Simulation summary

* ordered In1.5Ga0.5O3 [R3], (0001) in-plane biaxial strain of +1%: r²SCAN (remark: doubtful) hole effective mass (harmonic mean over directions) 2.872 m_e
* Y2Sc2GaN5 [R3m]: PBEsol hole effective mass (harmonic mean over directions) 0.557 m_e
* In2Ga2Al3P7 [I-4m2], -3% uniaxial strain along [001]: LDA hole effective mass (harmonic mean over directions) 0.382 m_e
* SiO2 [Ama2], (100) in-plane biaxial strain of +2%: PBEsol (remark: doubtful) hole effective mass (harmonic mean over directions) 3.971 m_e
* ordered ZnS0.5Te0.5 [P3m1]: PBE hole effective mass (harmonic mean over directions) 0.225 m_e
* ZnTe [P6_3mc]: r²SCAN hole effective mass (harmonic mean over directions) 0.248 m_e [experiment: ZnTe (F-43m): hole mass 0.65 m_e (298 K)]
* ordered AlTe0.5Se0.5 [R3m]: rSCAN hole effective mass (harmonic mean over directions) 0.434 m_e
* K2TaVO6 [Amm2], -2.25% biaxial strain in the (001) plane: PBE+U (remark: doubtful) hole effective mass (harmonic mean over directions) 1.458 m_e
* Mg2ZnO3 [P3m1]: r²SCAN hole effective mass (harmonic mean over directions) 1.097 m_e
* W2MoS6, free-standing 2D crystal: PBE (remark: doubtful) hole effective mass (harmonic mean over directions) 2.374 m_e
* ordered Ge0.25Si0.75O2 [Cmmm], -0.75% [010] uniaxial strain: PBE hole effective mass (harmonic mean over directions) 1.276 m_e, strain energy 0.824 meV per atom, σ_uniaxial (tensile > 0) -3.658 GPa
* TiSiO4 [Cmmm]: PBE hole effective mass (harmonic mean over directions) 1.830 m_e, modulus of rigidity (Hill average) 140.8 GPa, VRH-averaged elastic modulus E 351.9 GPa, Poisson's ratio (Voigt–Reuss–Hill average) 0.249, longitudinal wave velocity of the polycrystalline aggregate 10.10 km s⁻¹
* Sc4In2GaAlN8 [Cm], +3% uniaxial strain along [010]: LDA hole effective mass (harmonic mean over directions) 0.562 m_e
* Mg3Al2SnO8 [Cm]: PBEsol (remark: doubtful) hole effective mass (harmonic mean over directions) 3.078 m_e
* SeBr [Aea2], P = 2 GPa: LDA hole effective mass (harmonic mean over directions) 0.442 m_e
* Al3BP2As2 [Pmm2]: revPBE+D3 hole effective mass (harmonic mean over directions) 0.295 m_e
* ordered In0.4Al0.6N [R-3m], (0001) in-plane biaxial strain of +1.2%: PBE hole effective mass (harmonic mean over directions) 0.795 m_e, strain energy 4.411 meV per atom, mean biaxial stress (tension positive) 5.840 GPa
* ScAl3O6 [Pm]: mBJ (remark: doubtful) hole effective mass (harmonic mean over directions) 3.149 m_e
* cubic BaTiO3, (001) in-plane biaxial strain of -2.4%: PBEsol (remark: doubtful) hole effective mass (harmonic mean over directions) 1.145 m_e
* ZrPtS4 [P2/c], P = 4 GPa: PBE+D3(BJ) hole effective mass (harmonic mean over directions) 0.453 m_e
* GaTe, free-standing 2D crystal: PBEsol+D3 hole effective mass (harmonic mean over directions) 2.242 m_e, average in-plane Young's modulus of the sheet 59.11 N/m
* Na2Zn2SiSe [P4mm]: LDA (remark: doubtful: the gap is so narrow that the bands may be inverted) hole effective mass (harmonic mean over directions) 0.211 m_e
* matlockite-type BaFBr [P4/nmm]: PBEsol hole effective mass (harmonic mean over directions) 1.058 m_e
* In4Ga3AlN8 [P-4]: PBE hole effective mass (harmonic mean over directions) 0.177 m_e